At the DFT (r2SCAN) level, Nb6PdPt (Pm-3, No. 200) shows a net magnetic moment μ of 0.00 μB per atom.

According to DFT (r2SCAN), aluminum tantalate (Pbcn, No. 60) has a bulk modulus B_0 of 265 GPa.